| crystal | space group | method | volume [Å3/atom] |
|---|---|---|---|
| ordered PbCdS1.5Te0.5 | No. 6 | r²SCAN+SOC | 30.3 |